DFT results

amorphous InGaZnO4 (cooled at 3 K/ps), O atom (bonded to 2 In and 2 Zn; 2.80 Å from the defect) at an O vacancy holding two H (charge +2; as one H on metal and a hydroxyl; the missing O was bonded to 2 In, 1 Ga and 1 Zn; nearest metals Ga at 1.9 Å, Zn at 2.1 Å, In at 2.3 Å, In at 2.5 Å and Zn at 3.3 Å)
functional: r2SCAN
remark: not checked against measurements; a learned potential made the glass; without the cell's charged background, about 0.2 eV higher per unit of positive charge; with the core hole its sign may differ
O 1s binding energy shift in the initial-state approximation, relative to the O mean in the pristine film: 0.72 eV
initial-state O 1s core-level shift (CLS) from the same atom's binding energy in the pristine structure: 0.39 eV